crystal, symmetry, case, method, E_form of the lowest-energy stoichiometric antisite pair [eV]
Ca3SbN, Pm-3m, elements: metals, r2SCAN, 8.40
Tb2MoSi2, C2/m, elements: metals, r2SCAN, 1.91
BaSnSb2, I4/mcm, elements: metals, r2SCAN+rVV10, 1.09
Ca2Al2Ge2Te, R-3m, elements: metals, r2SCAN, 2.28